Computed values

hydroxylated monoclinic ZrO2(-111) surface (4.5 bridging OH/nm²), surface Zr atom (bonded to 6 O, and to N of the adsorbate; 1.5 Å below the adsorbate-free surface's top heavy atom) beside reacted Hf(NEtMe)4 (turned into C12H33HfN4 (with H from the slab, on O and Zr)), coverage = 0.75/nm2 by PBEsol ΔSCF on r²SCAN+rVV10 geometries (remark: its lab check passed, but had no case like this; its calibration, in a metal, may not carry over; other products may be lower; less sure for a transition metal in a compound) → core-level Zr 3d5/2 binding energy (from the vacuum level of the adsorbate-free surface, calibrated to one measured line) 185.88 eV